Simulation summary

r2SCAN gives vacant O site near the boundary between non-crystalline SiO₂ and non-crystalline InGaZnO₄ (a-InGaZnO₄ side, 4.3 Å from interface 2, site with 4 Zn nearest neighbors) (remark: one site in one model; one charge is only metastable; the glass itself may hold the carrier; a nearby site is lower; a lower state of another sort isn't counted; includes a wider rearrangement of the stack; not converged with the cell's size; a lower structure may be missing; the same calculation in HSE06 missed its lab check) an E(+2/0) − EV, with EV of amorphous InGaZnO₄ of 1.74 eV.